{"formula": "Li3Ga2", "sg": "R-3m", "xc": "r²SCAN", "small-sphere absorption in water over the 400–700 nm range [μm²/μm³]": 9.6, "small-sphere absorption in water over the 700–1350 nm range [μm²/μm³]": 12}
{"formula": "KNaHg2Br6", "sg": "R-3", "xc": "r2SCAN+rVV10", "E_hull [meV/atom]": 64, "cohesive energy per atom [eV/atom]": 2.27, "density [g/cm^3]": 4.66, "formation energy per atom including spin-orbit coupling [eV/atom]": -1.025}
{"formula": "C2H9Ag2N2S3Sb", "sg": "Pc", "xc": "r2SCAN+rVV10", "shortest N–H bond length [Å]": 1.02, "shortest C–H bond length [Å]": 1.09, "shortest H–S bond length [Å]": 2.35, "shortest Sb–S bond length [Å]": 2.43, "shortest Ag–S bond length [Å]": 2.45}
{"formula": "Zr2MnAl3", "sg": "R-3m", "xc": "r²SCAN", "heat of formation [eV/atom]": -0.54}